rev-vdW-DF2 predicts that a bilayer of H-MoSeTe (Se-Mo-Te from the bottom) sliding from AbA BcB to AbA CaC stacking (registry given bottom first, anions in caps) (remark: not checked against measurements) has an in-plane lattice constant held at the single-layer value of 3.409 Å, a change in the potential step ΔV = V(vacuum above) − V(vacuum below) of 114.1 mV and a reversible 2D polarisation P⊥ (half the absolute change in perpendicular dipole moment per unit area) of 0.505 pC/m.

LDA predicts that a 6-layer stack of MoS2 in AbA BcB AbA BcB CaC BcB stacking (sites lettered from the bottom, anions in capitals) (remark: not checked against measurements) has an in-plane lattice constant held at the single-layer value of 3.120 Å, an electrostatic potential difference (vacuum above minus vacuum below) of -82.4 mV and an out-of-plane dipole moment per unit area P_2D (positive upward) of -0.730 pC/m.

r²SCAN+rVV10 gives a bilayer of WSSe (Se-W-S from the bottom) on WSSe (S-W-Se from the bottom) sliding from AbA BcB to AbA CaC stacking (2 GPa pressure applied perpendicular to the layers, first letter is the lowest site, anion sites in capitals) (remark: not checked against measurements) an in-plane lattice constant held at the single-layer value of 3.237 Å, a magnitude of the dipole-induced potential step across an isolated WSSe layer on this lattice of 0.716 V, a change in the potential step ΔV = V(vacuum above) − V(vacuum below) of 115.2 mV, a reversible 2D polarisation P⊥ (half the absolute change in perpendicular dipole moment per unit area) of 0.510 pC/m, an activation energy for interlayer sliding of 23.42 meV per unit cell and an activation energy per unit area for layer sliding of 2.581 meV Å⁻².

r²SCAN+rVV10 predicts that a ZrSSe (Se-Zr-S from the bottom) on SnSe2 bilayer as its top layer slides from the AbC AcB into the AbC BaC stacking (stacking notation starts at the bottom, capitals mark anions, common in-plane lattice imposed on the layers) (remark: not checked against measurements) has an a-axis lattice constant of 3.773 Å, an ε_biax(SnSe2 layer) of -1.11 %, a biaxial strain in the ZrSSe layer (Se-Zr-S from the bottom) of 1.07 %, a magnitude of the dipole-induced potential step across an isolated ZrSSe layer on this lattice of 0.092 V, a change in the potential step ΔV = V(vacuum above) − V(vacuum below) of -111.4 mV and a reversible 2D polarisation P⊥ (half the absolute change in perpendicular dipole moment per unit area) of 0.493 pC/m.

optB86b-vdW gives a bilayer of HfSSe (S-Hf-Se from the bottom) sliding from AbC AbC to AbC BcA stacking (registry given bottom first, anions in caps) (remark: not checked against measurements) an in-plane lattice constant held at the single-layer value of 3.669 Å, a change in the potential step ΔV = V(vacuum above) − V(vacuum below) of -46.2 mV and a reversible 2D polarisation P⊥ (half the absolute change in perpendicular dipole moment per unit area) of 0.204 pC/m.

LDA predicts that two α-In2Se3-type Al2Te3 layers, the upper one fourfold side down and the lower one fourfold side up, sliding from AcBbA BcCaB to AcBbA CaAbC stacking (registry given bottom first, anions in caps) (remark: not checked against measurements) has an in-plane lattice constant held at the single-layer value of 4.035 Å, a change in the potential step ΔV = V(vacuum above) − V(vacuum below) of 33.8 mV, a reversible 2D polarisation P⊥ (half the absolute change in perpendicular dipole moment per unit area) of 0.150 pC/m, a peak interlayer shear stress τ_max of 301 MPa, a 2D elastic stiffness constant C11 of the monolayer of 80.4 N/m and a 2D elastic stiffness constant C12 of the monolayer of 27.4 N/m.

LDA predicts that a bilayer of H-WSTe (S-W-Te from the bottom) on H-WSTe (Te-W-S from the bottom) sliding from AbA BaB to AbA CbC stacking (registry given bottom first, anions in caps) (remark: not checked against measurements) has an in-plane lattice constant held at the single-layer value of 3.300 Å, an E_barrier (sliding from AbA CbC) of 17.52 meV per unit cell, a sliding barrier per area (out of AbA CbC stacking) of 1.858 meV/Å², a sliding barrier Eb from the AbA BaB state of 16.39 meV per unit cell and a peak interlayer shear stress (out of AbA CbC stacking) of 549 MPa.

rev-vdW-DF2 gives a bilayer of SnSSe (S-Sn-Se from the bottom) on GaSe sliding from AbbA BaC to AbbA CbA stacking (stacking notation starts at the bottom, capitals mark anions, common in-plane lattice imposed on the layers) (remark: not checked against measurements) an a-axis lattice constant of 3.771 Å, a change in the potential step ΔV = V(vacuum above) − V(vacuum below) of -21.5 mV and a reversible 2D polarisation P⊥ (half the absolute change in perpendicular dipole moment per unit area) of 0.095 pC/m.

r²SCAN+rVV10 gives an S/S-interfaced GaSe-type In2SSe bilayer, atomic planes Se-In-In-S-S-In-In-Se from the bottom, sliding AbbA BccB to AbbA CaaC (registry given bottom first, anions in caps) (remark: not checked against measurements) an in-plane lattice constant held at the single-layer value of 3.930 Å, a magnitude of the electrostatic potential step across a lone GaSe-type In2SSe layer on this lattice of 0.173 V, a change in the potential step ΔV = V(vacuum above) − V(vacuum below) of -68.5 mV, a reversible 2D polarisation P⊥ (half the absolute change in perpendicular dipole moment per unit area) of 0.303 pC/m, an interlayer E_bind of 15.23 meV Å⁻² and an activation energy for interlayer sliding of 22.61 meV per unit cell.

r²SCAN+rVV10 predicts that a bilayer of PtSSe (Se-Pt-S from the bottom) on ZrS2 sliding from AbC AcB to AbC BaC stacking (sites lettered from the bottom, anions in capitals, strained to a common lattice) (remark: not checked against measurements) has an a-axis lattice constant of 3.640 Å, an ε_biax(ZrS2 layer) of -1.01 %, a biaxial strain in the PtSSe layer (Se-Pt-S from the bottom) of 0.92 %, a magnitude of the dipole-induced potential step across an isolated PtSSe layer on this lattice of 0.736 V, a change in the potential step ΔV = V(vacuum above) − V(vacuum below) of -106.1 mV and a reversible 2D polarisation P⊥ (half the absolute change in perpendicular dipole moment per unit area) of 0.470 pC/m.

r²SCAN+rVV10 gives a SnSSe (Se-Sn-S from the bottom) on HfSe2 bilayer sliding from AbC AbC to AbC BcA stacking (stacking notation starts at the bottom, capitals mark anions, common in-plane lattice imposed on the layers) (remark: not checked against measurements) an a-axis lattice constant of 3.742 Å, an ε_biax(HfSe2 layer) of -0.16 %, a biaxial strain in the SnSSe layer (Se-Sn-S from the bottom) of 0.16 %, a magnitude of the dipole-induced potential step across an isolated SnSSe layer on this lattice of 0.302 V, a change in the potential step ΔV = V(vacuum above) − V(vacuum below) of -59.7 mV and a reversible 2D polarisation P⊥ (half the absolute change in perpendicular dipole moment per unit area) of 0.264 pC/m.